Calculated properties

## Br3 Li2 Tl1 [P-4m2]
r2SCAN+rVV10 results
energy offset between the first and second valence bands: 0.32 eV

## C13H16O2 [P-1]
r2SCAN+rVV10 results
energy offset between the first and second valence bands: 0.08 eV